First-principles data

Compound	Symmetry	Functional	Remark	ω_max(Γ) [cm^-1]
sodium actinium lutetium sulfide Na2AcLuS4	P2/m	GGA-PBEsol	without LO-TO splitting	275
Sc6O	P-31m	AM05	without LO-TO splitting	372
europium magnesium copper phosphide Eu3Mg2Cu2P4	P-3m1	HSE12s	without LO-TO splitting	343
Al2B2P3Sb	R3m	PET-OMAD-S (machine-learned potential)	without LO-TO splitting	730